According to DFT (LDA), Ge2Sb2Se5 (P-3m1) (P-3m1 order with 14% unlike pairs) has a density of states within about 0.4 eV of the Fermi level of 0.195 states/eV per atom.
According to hybrid DFT (HSE06), Rb2TiWN4 (No. 82) (remark: doubtful: the cell is unstable against strain in DFT) has a shear modulus (Hill average) of 14.37 GPa, a Young's modulus (Hill average) of 39.77 GPa, an elastic constant C11 of 117.4 GPa, an elastic constant C12 of 14.23 GPa, an elastic constant C13 of 41.07 GPa and an elastic constant C33 of 87.13 GPa.
According to PET-OMAD-S (machine-learned potential), B5Al2As3Sb4 (No. 160) (remark: without LO-TO splitting) has a highest zone-center phonon frequency of 653 cm-1.
At the DFT (PBEsol) level, Ge3AsO4F3 (No. 146) (at 8 GPa) shows a hole mass (harmonic mean over directions) of 1.997 m_e.
According to SOGGA11, MnPt7 (No. 139) (+0.75% uniaxial strain along [001]) has a net magnetic moment of 0.0 μB/atom.
According to DFT (LDA), NbMoC2 (No. 189) (remark: doubtful: the average over energy may be far from the value at the Fermi level itself, and can even change the other way) has a density of states within about 0.4 eV of the Fermi level of 0.578 states/eV per atom.
At the DFT (r2SCAN) level, Sr4Pd8Bi3Sb (No. 42) (-3% biaxial strain in the (010) plane) shows a volume of 24 Å³/atom.
According to RPA@r2SCAN, V2SnO6 (No. 162) (no spin) has an energy relative to the ferromagnetic start of 126.2 meV per V atom.